Computed values

Compound, System, Functional, Bond length Al-N [Å]
gaseous tris(dimethylamido)aluminium (Al(NMe2)3), "Al atom (bonded to 3 N), isolated molecule", r²SCAN+rVV10, 1.78